Calculated properties

Crystal  Case  Functional  Indium-115 quadrupole coupling constant eQV_zz/h [MHz]  Electric field gradient asymmetry parameter  Voronoi spin population of the atom [electrons]  Integrated s spin density inside the atomic PAW sphere [electrons]  p-orbital spin population in the atom's PAW sphere [electrons]
bixbyite In2O3  nitrogen in an interstitial position (N_i), charge +2, spin 1/2, about C1 symmetry, nucleus: In with 6 O at 2.09 to 2.27 Å, 2.6 Å from the atom with the most spin  HSE06  287  0.33  0.004  0.003  0.002